DFT results

We ran DFT-r2SCAN on the vanadium nickel silicide VNi12Si3 (P4/mmm) and found that its enthalpy of formation is -0.38 eV/atom. We ran r2SCAN+rVV10 on the cesium sodium silver chloride CsNa2AgCl4 (Cmcm) and found that its enthalpy of formation is -1.78 eV/atom. When La2Pt6Al (P-3m1) is calculated with DFT-r2SCAN, the enthalpy of formation is -1.11 eV/atom. When RbCeSi2O6 (C2/c) is calculated with r2SCAN+U, the enthalpy of formation is -3.19 eV/atom. We ran r2SCAN+U on the cesium sodium manganese oxide Cs2NaMnO4 (P21/m) and found that its enthalpy of formation is -1.82 eV/atom. When the Ni-Ru-Ir compound NiRu2Ir2 (C2/c) is calculated with DFT-r2SCAN, the enthalpy of formation is 0.02 eV/atom. When La2ICl5 (Pm) is calculated with r2SCAN+rVV10, the enthalpy of formation is -2.67 eV/atom. When CrFe3 (Immm) is calculated with DFT-r2SCAN, the enthalpy of formation is 0.12 eV/atom. We ran r2SCAN+rVV10 on the francium lithium hafnium telluride Fr2Li2HfTe4 (C222) and found that its enthalpy of formation is -1.20 eV/atom. When the francium rubidium mercury fluoride Fr2RbHg2F7 (I4/mmm) is calculated with DFT-r2SCAN, the enthalpy of formation is -2.28 eV/atom. When the Zr-Ti-Zn compound Zr12TiZn3 (P4/mmm) is calculated with DFT-r2SCAN, the enthalpy of formation is -0.07 eV/atom. When Zr3RuZn2 (P4/mmm) is calculated with DFT-r2SCAN, the enthalpy of formation is -0.44 eV/atom. We ran DFT-r2SCAN on the yttrium scandium selenide YSc2Se4 (P2/m) and found that its enthalpy of formation is -2.04 eV/atom. When NH4CuPO4·H2O (P21/c) is calculated with r2SCAN+rVV10, the enthalpy of formation is -1.24 eV/atom. We ran r2SCAN+U on Li2FeO3 (C2) and found that its enthalpy of formation is -1.86 eV/atom. We ran DFT-r2SCAN on the Mg-In-Bi compound Mg6InBi (P4/mmm) and found that its enthalpy of formation is -0.12 eV/atom. When BaHI3O9 (P21/c) is calculated with DFT-r2SCAN, the enthalpy of formation is -0.90 eV/atom. We ran DFT-r2SCAN on NiPd3Zn2 (Cmmm) and found that its enthalpy of formation is -0.39 eV/atom. We ran r2SCAN+U on Ra2CrNpO6 (Fm-3m) and found that its enthalpy of formation is -3.08 eV/atom. We ran r2SCAN+rVV10 on C18H17N3O (P21) and found that its enthalpy of formation is -0.08 eV/atom. We ran DFT-r2SCAN on the Ba-Pt-Al compound BaPt2Al3 (C2/m) and found that its enthalpy of formation is -0.91 eV/atom. When FeRu4Zn2Ge (P4/mmm) is calculated with DFT-r2SCAN, the enthalpy of formation is -0.07 eV/atom. When the barium tin sulfide BaSn3S4 (Cmcm) is calculated with r2SCAN+rVV10, the enthalpy of formation is -0.97 eV/atom. When the cesium silver bismuth fluoride Cs2AgBiF6 (Fm-3m) is calculated with DFT-r2SCAN, the enthalpy of formation is -2.48 eV/atom. We ran DFT-r2SCAN on the silver nickel selenide AgNiSe3 (C2/m) and found that its enthalpy of formation is -0.18 eV/atom. When the cesium neptunium fluoride CsNpF6 (R-3) is calculated with r2SCAN+U, the enthalpy of formation is -3.49 eV/atom. When ScTi2NbN4 (P2/m) is calculated with DFT-r2SCAN, the enthalpy of formation is -1.81 eV/atom. When HfCu4Ag (F-43m) is calculated with DFT-r2SCAN, the enthalpy of formation is -0.15 eV/atom. When Na3Fe3(PO4)4 (C2/c) is calculated with r2SCAN+U, the enthalpy of formation is -2.33 eV/atom. We ran r2SCAN+U on CaCoP2O7 (P21/c) and found that its enthalpy of formation is -2.62 eV/atom. When Ag2PbIrCl8 (P2/m) is calculated with r2SCAN+rVV10, the enthalpy of formation is -0.86 eV/atom. We ran DFT-r2SCAN on the Ni-Ga compound Ni2Ga3 (P-3m1) and found that its enthalpy of formation is -0.43 eV/atom.